DFT results

| formula | symmetry | method | bulk modulus [GPa] | observed |
|---|---|---|---|---|
| In2AlP2Sb | P-3m1 | PBEsol | 75 | - |
| GaAs | - | PET-OMat-S (machine-learned potential) | 59 | bulk modulus = 75.5 GPa |
| ZrSc₃InGa | P3m1 | MACE-MPA-0 (machine-learned potential) | 71 | - |
| FeCo₂Sn₃ | Pmma | PET-OMat-S (machine-learned potential) | 100 | - |
| Ge₇Sn₂Si | Imm2 | PET-OMat-S (machine-learned potential) | 52 | - |
| Si₃C₂Ge | P3m1 | MACE-MPA-0 (machine-learned potential) | 97 | - |
| Na₄MoWO₈ | F4̄3m | PET-OMat-S (machine-learned potential) | 52 | - |
| α-ThSiO₄ | - | MACE-MPA-0 (machine-learned potential) | 157 | - |
| Zr₄InGa | P6̄m2 | MACE-MPA-0 (machine-learned potential) | 102 | - |
| Sr2PbBaHF7 | Pm | SevenNet-0 (machine-learned potential) | 51 | - |
| Zr₃N₄ | I4̄3d | PET-OMat-S (machine-learned potential) | 116 | Zr3N4 (cubic (c-Zr3N4), I-43d): bulk modulus = 219 GPa |
| In5AlAs2P4 | Pmm2 | PBEsol | 66 | - |
| In2GaSe2S | Cm | MACE-MPA-0+D3(BJ) (machine-learned potential) | 30 | - |
| NbMoSi₃C₅ | Cm | PET-MAD-S 1.6 (machine-learned potential) | 191 | - |
| HgZn₂Te₃ | P3m1 | Stillinger-Weber (force field) | 49 | - |
| Sr4Se3S | Pm-3m | LDA | 52 | - |
| AgCuSnSe₃ | Cm | PET-MAD-S 1.6 (machine-learned potential) | 53 | - |
| CoNiGeSi | P2₁ | SevenNet-l3i5 (machine-learned potential) | 178 | - |
| CdHgSeTe | P3m1 | LDA | 51 | - |
| AlV₂Re | Fm3̄m | PET-OMAD-S (machine-learned potential) | 210 | - |
| InGaAl₂O₆ | R3 | PBEsol | 206 | - |
| Li₂Al₂SeS₃ | Pm | MACE-MPA-0 (machine-learned potential) | 38 | - |
| In₂Ga₃As₄Sb | Cm | PET-OMat-S (machine-learned potential) | 51 | - |
| NbSnS₃Se | P3m1 | PBE+D3(BJ) | 42 | - |